Simulation summary

Calculations on Y₂Ir₆B (Fm-3m, cubic) (ε_biax = +1% in the (001) plane) with HSE06 yield a near-Fermi-level density of states (DOS, window half-width ≈ 0.2 eV) of 0.341 states/eV per atom, a strain energy per atom of 4.003 meV/atom and an average in-plane stress (tensile positive) of 4.133 GPa. With HISS, we obtain for BaEuAg₂Cu₂Ge₄ (C222, orthorhombic) (-1% [001] uniaxial strain) a near-Fermi-level density of states (DOS, window half-width ≈ 0.2 eV) of 0.287 states/eV per atom, a spin polarization around the Fermi energy of 0.93 % and a largest atomic spin magnetic moment of 6.966 μ_B. Calculations on La₂Pd₃CuAl₄ (P-4m2, tetragonal) with LDA (VWN) (remark: doubtful) yield a near-Fermi-level density of states (DOS, window half-width ≈ 0.2 eV) of 0.733 states/eV per atom. Calculations on TiScO₃ (Pm-3m, cubic) with r2SCAN yield a near-Fermi-level density of states (DOS, window half-width ≈ 0.2 eV) of 0.568 states/eV per atom.